{"formula": "Ca1 Ni2 P4", "sg": "Fddd", "case": "(010) facet, film thickness 4.6 Å", "xc": "HSE06", "remark": "doubtful: it includes the strain energy of another functional's geometry", "E_surf [J/m^2]": 0.93}
{"formula": "Al4 In1 Sr2 Zn3", "sg": "P4̄m2", "case": "neutral V_Al (site 1 of 3), 30-atom simulation cell, with respect to the elemental phases", "xc": "r2SCAN", "E_f [eV]": 1.58}
{"formula": "In2 La1 Ni9", "sg": "P4/mbm", "case": "(100) facet, film thickness 8.2 Å", "xc": "HSE06", "DOS within ~0.2 eV of EF [states/eV per atom]": 0.290, "spin polarization near the Fermi level [%]": 11.75, "largest local spin magnetic moment μ_spin [μB]": 0.937}
{"formula": "Hg2ZnS3", "sg": "Cmc21", "case": "(100) surface, 18.1 Å film", "xc": "r2SCAN", "electron affinity [eV]": 4.80}
{"formula": "As1 Hf3 P1", "sg": "Cmcm", "xc": "r2SCAN", "lattice parameter a [Å]": 3.550, "lattice parameter b [Å]": 12.17, "c [Å]": 8.988, "crystallographic density Dx [g/cc]": 10.97, "average distance from each atom to its closest neighbor [Å]": 2.573, "mean interatomic distance between hafnium and its 4 nearest neighbouring atoms [Å]": 2.638}
{"formula": "Fe1 Pd1 Te2", "sg": "P3̄m1", "xc": "HSE03", "magnetic moment [μB/atom]": 0.71}
{"formula": "Cu8 Pd1 Sc3", "sg": "P3m1", "case": "neutral V_Sc (next to 12 Cu, 1 Pd and 3 Sc), 36-atom supercell", "xc": "HSE06", "DOS within ~0.4 eV of EF [states/eV per atom]": 0.467}
{"formula": "Cu5 Rh2", "sg": "P1̄", "case": "Pt_Cu (next to 8 Cu and 4 Rh), 1/20 substitution", "xc": "PBEsol", "DOS within ~0.4 eV of EF [states/eV per atom]": 1.006}
{"formula": "Cd4 Hg2 Se5 Te1", "sg": "Cm", "xc": "GW (G0W0@r²SCAN)", "calculated widest band gap in the vicinity of the Fermi level [eV]": 0.435, "calculated energy of the lowest unoccupied state relative to the highest occupied state [eV]": 0.435}
{"formula": "MgBe2Te3", "sg": "Cc", "xc": "HSE06", "ΔEf [eV atom⁻¹]": -0.63}
{"formula": "Ba2 Pb1 Se4 Sr1", "sg": "P2/m", "case": "neutral V_Se (next to 3 Ba, 2 Pb and 1 Sr), 32-atom supercell", "xc": "r2SCAN", "average nearest-neighbor outward relaxation at the defect site [Å]": -0.048, "largest displacement of a host atom [Å]": 0.315}
{"formula": "Ba1 La1 Mg5 Si3", "sg": "Imm2", "xc": "r2SCAN", "DOS within ~0.4 eV of EF [states/eV per atom]": 0.343, "E_mix (ref. La₂Mg₅Si₃ and Ba₂Mg₅Si₃, both P4mm) [meV per atom]": 20.85}